First-principles data

CsLaSeTe (space group #160) / optB88-vdW / calculated lowest direct bandgap: 2.090 eV
L12 TiAl₃ (space group #221), (001) biaxial strain, ε = -0.5% / HSE03 / calculated electronic band gap: 0.00 eV [expt.: unstrained TiAl3 (phase not stated): band gap 0 eV (metallic, no gap)]